Calculations on zinc blende Al0.83Sc0.17N doped with 2.08% Gd on the cation sites (stress-free, one quasi-random Al39Sc8GdN48 cell) with PBEsol (remark: not checked against measurements) yield a lattice parameter a of 4.474 Å. With transition-state theory on rev-vdW-DF2//r²SCAN+rVV10, we obtain for the reaction Mo(CO)3(cht·H)* + H2 → Mo(CO)2(cht·H)(H2)* + CO on amorphous SiO2 with 4.1 OH per nm², carrying the product of O-H* + Mo(cht)(CO)3 → O-Mo(CO)3(cht·H)* (1.45 nm² cell, gas at 10 Pa) (remark: not checked against measurements; from a constrained structure, not a true saddle; one patch of a glass that a learned potential made; the slab has a lower form; with estimated vibrations) a decadic logarithm of the rate coefficient in s⁻¹ for reaction out of the adsorbed state at 250 °C of -1.9. With HISS, we obtain for interstitial H in amorphous In-Zn-O with an In/Zn atomic ratio of 1/2 (mean over sites, Fermi level at the conduction band minimum, against ½H2) (remark: a learned potential made the glass; not checked against measurements; some of its traps are shallow in r2SCAN, and may ionise in a larger cell) a defect formation energy, q = -1 of 0.56 eV and a formation energy E_f of the -1 charge state (-1 state restricted to the hydride) of 0.83 eV. With B2GP-PLYP-D3(BJ)//ωB97X-D3(BJ), we obtain for gaseous Nb(OH)3⁻ (doublet, anion of: trihydroxoniobium) (remark: spin-contaminated) a quartet–doublet electronic energy gap (EQ − ED) of 0.09 eV. Calculations on the reaction RhO(chd)* → Rh(chd)* + O* on Rh(211) (chd: 1,3-cyclohexadiene) with RPBE//rev-vdW-DF2 yield an intrinsic activation energy of the surface step, from the adsorbed reactant of 0.21 eV. With r²SCAN, we obtain for the oxygen-hydrogen pair (O(i)–H(i)) in zinc-blende Si0.5Ge0.5 (an ordered alloy, in its lowest form at each charge) (remark: not checked against measurements) a relaxation volume of the defect with charge -1, electron chemical potential at the VBM of 11.5 Å³, a trace of the relaxation volume tensor for q = -1, EF at the CBM of 14.3 Å³, a minimum dE_f/dε over defect orientations for biaxial tensile strain in the (001) plane, q = -1, EF at the VBM of -82 meV/%, a biaxial strain coefficient of the defect formation energy ((001) plane, tensile positive), highest value over all orientations, charge state -1, Fermi energy at the valence-band edge of -73 meV/%, a rate of change of the formation energy with uniaxial-stress tensile strain along [110], q = -1, Fermi energy at the valence band edge, lowest value over orientations of -88 meV/% and a maximum strain derivative of the defect formation energy over orientations, uniaxial tension along [110], charge state -1, Fermi level at the VBM of 9 meV/%. Calculations on the Sn-N bond-breaking reaction in wet etching of an oxidized tin nitride surface (modeled as the cluster Sn(OH)3-NHSn(OH)3) by aqueous H3PO4 (3 further explicit waters, etchant at 1 mol/L, a path on which the metal first binds the new group) with LC-ωPBE-D3(BJ)/SMD//B3LYP-D4 (remark: this method missed its lab check; the change with temperature is unreliable; rough, as its top isn't a saddle; the metal has fewer neighbors than in many solids, so may react far more easily than its film; the metal may hold too few waters; ωB97M-V's barriers on metals are below measured ones; forms with a further bridge, which can be much lower, were left out) yield a base-10 logarithm of the per-bond Eyring rate in s⁻¹ at 80 °C and an etchant concentration of 1 mol L⁻¹ of 3.5 and a base-10 logarithm of the per-bond Eyring rate in s⁻¹ at 160 °C and an etchant concentration of 1 mol L⁻¹ of 5.4. Calculations on slip by 1/3[-12-10] on (10-10) in CdS (P63mc) (between atomic planes 1.20 Å apart, between its closer planes) with LDA on r²SCAN geometries (remark: not checked against measurements) yield an unstable stacking fault energy γ_usf with relaxation only normal to the slip plane of 1099 mJ/m². With PBEsol with a finer k-mesh on r²SCAN+rVV10 geometries, we obtain for a shorted capacitor of monoclinic (P21/c) HfO2 (001) between Ti-ended TiN(111) electrodes (8 cation planes thick, clamped to the polar phase's lattice, twofold axis a along the polar phase's long axis, rock-salt TiN strained to fit the film, abrupt single-domain model) (remark: the same calculation in HSE06 missed its lab check) an interfacial EC − EF (top and bottom average) of 0.41 eV and a p-type SBH (average of both contacts) of 3.59 eV. With binary-encounter-Bethe (BEB) theory on Hartree-Fock orbitals with an ωB97M-V threshold, we obtain for gaseous InH2(SMe) (name: dihydrido(methanethiolato)indium) (remark: not checked against measurements) a total cross section for ionization by electron impact at 10 eV of 0.239 Å², a total cross section for ionization by electron impact at 12 eV of 1.05 Å², a total cross section for ionization by electron impact at 15 eV of 2.61 Å², a total cross section for ionization by electron impact at 20 eV of 5.30 Å², a total cross section for ionization by electron impact at 30 eV of 8.65 Å² and a total cross section for ionization by electron impact at 50 eV of 11.2 Å². Calculations on the gas-phase ligand exchange Al(N(CH3)2)3 + BH3 → AlH(N(CH3)2)2 + BH2N(CH3)2 with collision theory for hard spheres 5 Å across (remark: not checked against measurements; no saddle was found, and the real rate may be far lower; the pair may be trapped as a complex) yield a log10 of the upper-bound bimolecular rate constant in cm³/(molecule·s) at 100 °C (high-pressure limit) of -9.2, a log10 of the upper-bound bimolecular rate constant in cm³/(molecule·s) at 200 °C (high-pressure limit) of -9.2, a log10 of the upper-bound bimolecular rate constant in cm³/(molecule·s) at 300 °C (high-pressure limit) of -9.1 and a log10 of the upper-bound bimolecular rate constant in cm³/(molecule·s) at 400 °C (high-pressure limit) of -9.1. With r²SCAN, we obtain for dissolved W in Ta2N (P-31m) (rich limits set by the pure elements or spontaneous vacancies, ignoring other compounds) (remark: this method missed its lab check) a Ta-rich equilibrium activation enthalpy of diffusion via V_Ta, with its most stable site as the zero of energy of 6.03 eV and an activation energy for Ta-vacancy-mediated diffusion at equilibrium under N-rich conditions, referenced to the most stable site of 4.49 eV. Calculations on a C atom (bonded to 2 H and 2 C; 1.7 Å above the adsorbate-free surface's top heavy atom) of intact adsorbed 3-hexyne on Mo(110) with half a monolayer of O adsorbed at three-fold hollows in a (2×1) pattern (coverage 0.89 per nm²) with r²SCAN+rVV10 (remark: a bond of the surface opens) yield a d_C-H of 1.10 Å, a minimum C–C bond length of 1.52 Å and a longest C-C bond distance of 1.53 Å. Calculations on an O atom (of a hydroxyl; neighbours Ga at 2.05 Å (which has 4 O), In at 2.30 Å (6 O), In at 2.39 Å (5 O); H at 0.987 Å; 0.99 Å from the defect) at an O vacancy holding two H (charge +2; as one H on metal and a hydroxyl; the missing O was bonded to 2 In, 1 Ga and 1 Zn; nearest metals Ga at 1.7 Å, Zn at 2.0 Å, In at 2.6 Å, In at 2.9 Å and Ga at 3.1 Å) in underdense amorphous InGaZnO4 of density 5.53 g/cm³ with LAK on r²SCAN geometries (remark: such values missed their lab check; a learned potential made the glass) yield a ¹⁷O C_Q of -5.72 MHz and a quadrupolar asymmetry parameter ηQ of 0.25. Calculations on an oxygen self-interstitial (O(i)) in bixbyite indium sesquioxide (Ia-3, No. 206) (charge +2, C1 symmetry, atom: the defect's O, with 2 O and 1 In as neighbours) with r²SCAN yield a largest eigenvalue of the on-site force-constant matrix (all other atoms held fixed) of 31.5 eV/Å², an on-site force constant along the intermediate principal axis (all other atoms fixed) of 20.8 eV/Å² and a self-force constant along the softest principal axis with the rest of the lattice frozen of 3.75 eV/Å². Calculations on the gas-phase reaction between MoOCl4 and NH3 yielding the addition product Mo(NH2)(OH)Cl4 with ωB97M-V//ωB97X-D3(BJ) (remark: not checked against measurements) yield a Δ‡H at 298 K (singlet PES, referenced to separated reactants) of 154.1 kJ/mol. With r²SCAN, we obtain for interstitial Cu at the Σ13 (510)[001] symmetric tilt grain boundary in diamond-cubic Si (most stable site, charge +1, one solute atom per 1.51 nm²) (remark: no finite-size charge correction) a smallest Cu-Si spacing around the Cu solute of 2.31 Å and a Voronoi cell volume of the Cu solute of 18.7 Å³. With ωB97X-D3(BJ), we obtain for gaseous SiHF2I (name: difluoroiodosilane) a zero-point energy of 0.435 eV, a harmonic frequency of the softest vibrational mode of 182 cm⁻¹ and a highest ν_harm of 2342 cm⁻¹. With RPBE//rev-vdW-DF2, we obtain for Ru(chd)(CO)3 adsorbed on Al-terminated RuAl(100) precovered with 14.9 Al per nm² (1.61 nm² cell, chd: 1,3-cyclohexadiene) (remark: the same calculation in rev-vdW-DF2 missed its lab check on clean surfaces; the surface itself rearranges; the layer is metastable) a ΔE_ads (negative for stable adsorption) of 0.56 eV. With r²SCAN, we obtain for Mn_Ru at the (0001) I2 stacking fault in hexagonal ruthenium metal (P63/mmc, No. 194) (remark: this method missed its lab check) a Δγ per 1% of sites (dilute random solution estimate) of -15.8 mJ/m². With HISS, we obtain for substitutional osmium (Os(C)) in cubic diamond (carbon) (net spin 1 μB at charge +1 and 0 μB at charge 0) (remark: this method missed its lab check) a (+1/0) thermodynamic transition level above the valence band edge of 0.77 eV and a (+1/0) thermodynamic transition level below the conduction band edge of 5.25 eV. With ωB97M-V/SMD//B3LYP-D4, we obtain for the aqueous cleavage of the Si-O bond of Si(OH)3-OSiH3 (a cluster model of SiO2) by water (1 further explicit water, in pure water, an alternative to the lowest path found, associative path) (remark: this method missed its lab check) a Gibbs free energy of activation ΔG‡ at 25 °C for the greatest climb from the reactants or any previously reached minimum of 116.6 kJ/mol. Calculations on the aqueous equilibrium [Cu(CN)2(H2O)2]⁻ + CN⁻ ⇌ [Cu(CN)3]²⁻ + 2 H2O (ligand, in any protonation state: cyanide) with PBE0-D3(BJ)/SMD//B3LYP-D4 with no outer waters (remark: the same calculation in ωB97M-V/SMD missed its lab check; the method's mean absolute error on like measurements is 8.8 log units) yield a log10 of the complex formation constant at 25 °C of 10.4. Calculations on a substitutional iron impurity at the hafnium site (Fe(Hf)) in monoclinic hafnium dioxide (P21/c, No. 14) (in its lowest form at each charge) with DD-r²SCAN (remark: not checked against measurements) yield a (-1/-2) thermodynamic transition level above the valence band edge of 4.17 eV, a shift per unit pressure of the (-1/-2) defect level measured from the valence band edge, ET − EV of 35 meV/GPa and a pressure dependence of the (-1/-2) level depth below EC, d(EC − ET)/dP of -27 meV/GPa.